compound & case & theory & remark & result \\
\hline
pristine NiAl(110) & C atom (bonded to 3 H and C) of intact adsorbed EtSH, coverage 1.08 per nm² & r²SCAN ΔSCF on r²SCAN+rVV10 geometries & not checked against measurements; the hole is probably overscreened in this small cell; a charge-transfer final state, so the main line may lie higher & core-level C 1s binding-energy shift (relative to C bonded to 3 H and C in gaseous EtSH, after adding the adsorbate-free surface's work function) -0.15 eV; final-state (screening) part of the C 1s shift (relative to C bonded to 3 H and C in gaseous EtSH, after adding the adsorbate-free surface's work function) -1.41 eV \\
hydroxylated α-Al2O3(0001), with 15.3 bridging OH per nm² & C atom (in C13H17HfO; bonded to H, 2 C and Hf; C-C 1.41 to 1.42 Å, C-Hf 2.55 Å; one of 4 alike) of the adsorbed product of the step O-H* + Hf(MeCp)2Me(OMe) → O-Hf(MeCp)2(OMe)* + CH4, coverage 0.73 per nm² & HSE06 ΔSCF on r²SCAN+rVV10 geometries & not checked against measurements; the product may have lower forms & core-level C 1s binding-energy shift (relative to C bonded to H, 2 C and Hf in gaseous Hf(MeCp)2Me(OMe), 1.42, 1.42 and 2.50 Å from its heavy neighbours) -1.63 eV \\